hydroxylated monoclinic HfO2(-111), with 2.3 terminal OH and 2.3 bridging OH per nm², reaction Ru(tmm)(CO)3 → Ru(tmm)(CO)2* + CO (Ru(tmm)(CO)3 = tricarbonyl(trimethylenemethane)ruthenium) at a full inhibitor layer of (dimethylamino)trimethylsilane (bound by SiMe3(NMe2) + H* → SiC3H9* + C2H7N; 3.1 per nm²), 1.31 nm² cell; ωB97M-V//r2SCAN+rVV10 (remark: not checked against measurements; from a constrained structure, not a true saddle); ETS − E(separated reactants): 4.06 eV; barrier height measured from the adsorbed state: 4.54 eV; change in transition-state energy due to the inhibitor (inhibited − uninhibited, most favorable site on each): 3.49 eV
amorphous SiO2 with 4.1 OH per nm², reaction [C4H12NSi]* + Mo(MeCp)(CO)2(NO) → [C4H12NSi]Mo(MeCp)(CO)(NO)* + CO (Mo(MeCp)(CO)2(NO) = dicarbonyl(methylcyclopentadienyl)(nitrosyl)molybdenum) at a full inhibitor layer of bis(dimethylamino)dimethylsilane (bound by SiMe2(NMe2)2 + H* → SiC4H12N* + C2H7N; 2.1 per nm²), 1.45 nm² cell; HSE06-D3(BJ)//r2SCAN+rVV10 (remark: not checked against measurements; an unconfirmed saddle; one patch of a glass that a learned potential made; the slab has a lower form); ETS − E(separated reactants): 1.21 eV; barrier height measured from the adsorbed state: 2.03 eV
bare TiN(100), reaction [C2H5O]* + Mo(cht)(CO)3 → [C2H5O]Mo(cht)(CO)2* + CO (Mo(cht)(CO)3 = tricarbonyl(cycloheptatriene)molybdenum) at a full inhibitor layer of ethanol (bound by EtOH → C2H5O* + ½ H2; 6.7 per nm²), less one molecule per cell,, 1.78 nm² cell; r2SCAN+rVV10 (remark: not checked against measurements; a spectator ligand has slipped on or left its metal); ΔEr for forming the adsorbed products from the non-interacting reactants: 1.06 eV; ΔE, separated reactants → separated products: 1.67 eV
clean Ru(0001) surface, reaction Ru(tmm)(CO)3 → Ru(tmm)(CO)3* (between the inhibitors; Ru(tmm)(CO)3 = tricarbonyl(trimethylenemethane)ruthenium) at a full inhibitor layer of (tert-butyl)(dimethylamino)dimethylsilane (bound by SiMe2(tBu)(NMe2) → SiC8H20N* + ½ H2; 1.9 per nm²), cell footprint 1.57 nm²; optB88-vdW//r2SCAN+rVV10 (remark: not checked against measurements; the inhibitors move aside, over an unknown barrier); ΔEr for forming the adsorbed products from the non-interacting reactants: -1.29 eV
bare Mo(110), reaction Mo(CO)6 → Mo(CO)5* + CO* at a full inhibitor layer of butyltrihydroxysilane (bound by Si(nBu)(OH)3 → SiC4H11O3* + ½ H2; 5.2 per nm²), 1.54 nm² cell, gas at 10 Pa; transition-state theory on rev-vdW-DF2//r2SCAN+rVV10 (remark: not checked against measurements; an inhibitor lifts off the surface, over an unknown barrier; from a constrained structure, not a true saddle; includes a rearrangement of the surface; other bonds change too; the final products' energy is unknown; the inhibitors move aside, over an unknown barrier; the reference layer relaxed to a lower form; with estimated vibrations); log10 of the net rate per site in s⁻¹ at 150 °C, ignoring competing reactions: -80.5; log10 of the net rate per site in s⁻¹ at 250 °C, ignoring competing reactions: -65.8; log10 of the net rate per site in s⁻¹ at 350 °C, ignoring competing reactions: -55.8
clean W(110) surface, reaction Mo(cht)(CO)3 → C10H7MoO3* + H* (by C-H scission; Mo(cht)(CO)3 = tricarbonyl(cycloheptatriene)molybdenum) at a full inhibitor layer of butanal (bound by butanal → C4H7O* + ½ H2; 4.0 per nm²), less one molecule per cell,, 10 Pa gas pressure, 1.48 nm² cell; transition-state theory on rev-vdW-DF2//r2SCAN+rVV10 (remark: not checked against measurements; the inhibitors move aside, over an unknown barrier; with estimated vibrations); log10[k(250 °C)/s⁻¹] for the adsorbed precursor state reacting: -13.2
clean Cu(111) surface, HfCl4 adsorbed on a full inhibitor layer of phenylphosphonic acid (bound by PhPO3H2 → PC6H6O3* + ½ H2; 4.7 per nm²), less one molecule per cell,, cell footprint 1.48 nm²; transition-state theory on r2SCAN+rVV10 (remark: not checked against measurements; it binds more strongly between the inhibitors; with estimated vibrations); Arrhenius activation energy of molecular desorption at 250 °C: 0.51 eV; log10 of the pre-exponential for desorption of the adsorbed molecule without reaction, in s⁻¹, at 250 °C: 16.5; log10 of the molecular desorption rate constant in s⁻¹ at 150 °C: 10.4; log10 of the molecular desorption rate constant in s⁻¹ at 250 °C: 11.6; log10 of the molecular desorption rate constant in s⁻¹ at 350 °C: 12.4